- bulk diffusion of Co in fcc Ir: PBEsol (remark: the same calculation in r2SCAN missed its lab check) Co–V pair migration energy (Ir sites) 2.45 eV